Computed values

Sr2AgAu4Al3 (P-4m2)
functional: r2SCAN
avg. Bader vol. (Sr): 18.9 Å3
avg. Bader vol. (Ag): 21.1 Å3
avg. Bader vol. (Au): 31.6 Å3
avg. Bader vol. (Al): 10.8 Å3

Tl2Mn2CrS6 (C2/m)
functional: r2SCAN
avg. Bader vol. (Tl): 29.2 Å3
avg. Bader vol. (Mn): 9.6 Å3
avg. Bader vol. (Cr): 9.7 Å3
avg. Bader vol. (S): 24.7 Å3

cubic CrMn2Ti (Fm-3m, no. 225)
functional: r2SCAN
avg. Bader vol. (Ti): 10.8 Å3
avg. Bader vol. (Cr): 13.8 Å3
avg. Bader vol. (Mn): 15.6 Å3

monoclinic CaNb4O8 (Cm, no. 8)
functional: r2SCAN
avg. Bader vol. (Ca): 11.5 Å3
avg. Bader vol. (Nb): 11.9 Å3
avg. Bader vol. (O): 12.6 Å3

rhombohedral Br12Hg4Li3Rb (R32, no. 155)
functional: r2SCAN+rVV10
avg. Bader vol. (Rb): 31.4 Å3
avg. Bader vol. (Li): 3.8 Å3
avg. Bader vol. (Hg): 28.1 Å3
avg. Bader vol. (Br): 39.0 Å3

tetragonal AuCuPdSc (I-4m2, no. 119)
functional: r2SCAN
avg. Bader vol. (Sc): 10.0 Å3
avg. Bader vol. (Pd): 18.2 Å3
avg. Bader vol. (Cu): 13.8 Å3
avg. Bader vol. (Au): 21.0 Å3

monoclinic Na2S3U (C2/m, no. 12)
functional: r2SCAN
avg. Bader vol. (Na): 9.4 Å3
avg. Bader vol. (U): 19.6 Å3
avg. Bader vol. (S): 33.5 Å3

cubic Cu3HoMn4O12 (Im-3, no. 204)
functional: r2SCAN+U
avg. Bader vol. (Ho): 11.9 Å3
avg. Bader vol. (Cu): 9.4 Å3
avg. Bader vol. (Mn): 6.7 Å3
avg. Bader vol. (O): 10.3 Å3

monoclinic Cs2La2PaSe6 (C2/m, no. 12)
functional: r2SCAN+rVV10
avg. Bader vol. (Cs): 39.7 Å3
avg. Bader vol. (La): 22.4 Å3
avg. Bader vol. (Pa): 21.6 Å3
avg. Bader vol. (Se): 40.6 Å3

Ba3InSb3 (Cmce)
functional: r2SCAN+rVV10
avg. Bader vol. (Ba): 31.4 Å3
avg. Bader vol. (In): 23.5 Å3
avg. Bader vol. (Sb): 54.3 Å3

monoclinic AuGe3Y3 (C2/m, no. 12)
functional: r2SCAN
avg. Bader vol. (Y): 16.6 Å3
avg. Bader vol. (Au): 25.3 Å3
avg. Bader vol. (Ge): 25.8 Å3

tetragonal Br5Cs2SU (I4mm, no. 107)
functional: r2SCAN+U
avg. Bader vol. (Cs): 40.0 Å3
avg. Bader vol. (U): 18.8 Å3
avg. Bader vol. (S): 38.3 Å3
avg. Bader vol. (Br): 40.2 Å3

hexagonal Ni5Pu (P6/mmm, no. 191)
functional: r2SCAN
avg. Bader vol. (Pu): 18.8 Å3
avg. Bader vol. (Ni): 12.2 Å3

Y2Zn3In3 (Pmmm)
functional: r2SCAN
avg. Bader vol. (Y): 16.4 Å3
avg. Bader vol. (Zn): 20.6 Å3
avg. Bader vol. (In): 25.8 Å3

CrMoO4 (I41md)
functional: r2SCAN+U
avg. Bader vol. (Cr): 7.6 Å3
avg. Bader vol. (Mo): 9.6 Å3
avg. Bader vol. (O): 11.6 Å3

cubic Fe15Ni (Pm-3m, no. 221)
functional: r2SCAN
avg. Bader vol. (Fe): 11.6 Å3
avg. Bader vol. (Ni): 12.4 Å3